Simulation summary

Within DFT-LDA, neutral silicon on the scandium site in trigonal Sc3Si5 [P31m] (24-site supercell, μ_Sc at the Sc-rich limit) (remark: doubtful: it includes the strain energy of another functional's geometry) is found to have an E_f of 4.7 eV.